Computed values

## gaseous Al(OAc)2, name: bis(acetato)aluminium
CCSD(T)//ωB97X-D3(BJ) results
remark: not checked against measurements
vertical ionization potential: 7.05 eV
adiabatic ionisation energy: 5.45 eV
EA (vertical): 0.36 eV
adiabatic electron affinity including structural rearrangement of the anion: 1.25 eV
vertical detachment energy of the rearranged negative ion: 2.96 eV

## gaseous TaCl2Br2, name: dibromodichlorotantalum
PBE0-D3(BJ)//ωB97X-D3(BJ) results
remark: not checked against measurements
vertical ionization potential: 7.38 eV
adiabatic ionisation energy: 7.00 eV
EA (vertical): 1.71 eV
EA (adiabatic): 1.93 eV
anion vertical electron detachment energy (VEDE): 2.32 eV